Computed values

Formula, Case, Theory, Remark, Initial-state gallium 1s core-electron binding energy minus its mean value in the film without defects [eV], "Ga 1s binding energy shift in the initial-state approximation, relative to the same atom without the defect [eV]"
a-InGaZnO₄ (cooling rate 3 K/ps), "Ga atom (bonded to 4 O; 3.91 Å from the defect) at an O vacancy (charge 0; the missing O was bonded to 2 In, 1 Ga and 1 Zn; nearest metals Ga at 1.5 Å, Zn at 1.8 Å, In at 2.0 Å, In at 2.5 Å and Zn at 3.3 Å)", r2SCAN meta-GGA, not checked against measurements; a learned potential made the glass; with the core hole its sign may differ, -0.15, -0.14